antipolar orthorhombic (Pbca) HfO2 doped with 12.5 cat.% Ti, clamped to the polar phase's (001) plane at +2% biaxial strain, in its own lowest orientation, one quasi-random Hf28Ti4O64 cell
functional: r²SCAN+rVV10
remark: not checked against measurements
energy relative to the polar Pca21 film: -11.9 meV per formula unit

polar orthorhombic Hf0.5Zr0.5O2 (space group 29) with cation-site Sr at 3.12% and compensating O vacancies on 1.56% of the O sublattice, clamped to the polar phase's (111) plane at +2% biaxial strain, in its own lowest orientation, one quasi-random Zr16Hf15SrO63 cell
functional: HSE06 on r²SCAN+rVV10 geometries
remark: not checked against measurements
energy relative to the polar Pca21 film: 0.0 meV per formula unit

Y/Nb co-doped tetragonal HfO2 (P42/nmc) with 6.25% Y and 6.25% Nb on the cation sites, clamped to the polar phase's (001) plane at 0% biaxial strain, in its own lowest orientation, one quasi-random Hf28Y2Nb2O64 cell
functional: r2SCAN
remark: the same calculation in r2SCAN+rVV10 missed its lab check
energy relative to the polar Pca21 film: 52.5 meV per formula unit

antipolar orthorhombic Pbca HfO2 with a lanthanum cation fraction of 6.25% and a compensating oxygen-vacancy concentration of 1.56% of O sites, clamped to the polar phase's (001) plane at -2% biaxial strain, in its own lowest orientation, one quasi-random Hf30La2O63 cell
functional: LDA
remark: not checked against measurements
energy relative to the polar Pca21 film: -39.9 meV per formula unit

HfO2:Gd (6.25 cat%) in the monoclinic P21/c phase with compensating V_O on 1.56% of sites, clamped to the polar phase's (111) plane at +1% biaxial strain, in its own lowest orientation, one quasi-random Hf30Gd2O63 cell
functional: r²SCAN+rVV10
remark: not checked against measurements; the monoclinic phase is strongly distorted
energy relative to the polar Pca21 film: 52.1 meV per formula unit